[HSE06 + SOC] tetragonal Cu2GaAlTe4 [#82], electrons: thermoelectric power at 300 K and a carrier density of 1e+18 cm⁻³ = -394 μV/K, thermoelectric power at 300 K and a carrier density of 1e+19 cm⁻³ = -209 μV/K, thermoelectric power at 300 K and a carrier density of 1e+20 cm⁻³ = -90 μV/K, thermoelectric power at 300 K and a carrier density of 1e+21 cm⁻³ = -36 μV/K